transition-state theory on optB88-vdW//r2SCAN+rVV10 (no better than guessing on published processes) run on bare TiN(100) versus amorphous SiO2 with 4.1 OH per nm², initial uptake of RuO4 after the inhibitor butylamine (100 Pa; a full layer wherever it stays), precursor at 10 Pa (remark: r2SCAN+rVV10 missed its lab check on sticking probabilities; first steps on ideal surfaces, not a film's selectivity; one patch of a glass that a learned potential made; the limits are for a further step that takes 1 s or no time; the slab has a lower form; this approach missed its lab check on selectivity; uptake on TiN(100) is rough) finished: lower-bound log₁₀ uptake-rate ratio, TiN(100)/SiO2, at 150 °C = 10.1, lower-bound log₁₀ uptake-rate ratio, TiN(100)/SiO2, at 250 °C = 9.0, lower-bound log₁₀ uptake-rate ratio, TiN(100)/SiO2, at 350 °C = 8.2, upper limit of lg(R_TiN(100)/R_SiO2) at T = 150 °C = 22.2, upper limit of lg(R_TiN(100)/R_SiO2) at T = 250 °C = 21.1, upper limit of lg(R_TiN(100)/R_SiO2) at T = 350 °C = 20.3